DFT results

Compound  Space group  Case  Functional  Remark  Result
TaNb2TiN4  P3m1  lattice fixed to that of TaNb2VN4  SCAN  -  electronic DOS in a window of about ±0.2 eV centered on the Fermi energy 0.318 states/eV per atom
Zr3HfCN3  Amm2  lattice fixed to that of Zr3NbCN3  rMS-RPBEl  -  electronic DOS in a window of about ±0.2 eV centered on the Fermi energy 0.266 states/eV per atom
Ca2Rh3Zn  R-3m  -  DFT (r2SCAN)  -  electronic DOS in a window of about ±0.2 eV centered on the Fermi energy 0.743 states/eV per atom
LiAgIn2  Fm-3m  -  r2SCAN+SOC  -  electronic DOS in a window of about ±0.2 eV centered on the Fermi energy 0.277 states/eV per atom; mean Fermi velocity ⟨vF⟩ 12.91 10⁵ m/s
thallium(I) selenide  P-3m1  -  PBEsol+SOC  -  electronic DOS in a window of about ±0.2 eV centered on the Fermi energy 0.086 states/eV per atom
Ta2W7  P-3m1  -  DFT (LDA)  -  electronic DOS in a window of about ±0.2 eV centered on the Fermi energy 0.360 states/eV per atom
TaW2Mo  Pm  -  HSE12s  -  electronic DOS in a window of about ±0.2 eV centered on the Fermi energy 0.311 states/eV per atom; mean Fermi velocity ⟨vF⟩ 7.727 10⁵ m/s
dihafnium sulfide  P63/mmc  +1.2% (10-10) biaxial strain  DFT (LDA)  doubtful  electronic DOS in a window of about ±0.2 eV centered on the Fermi energy 0.490 states/eV per atom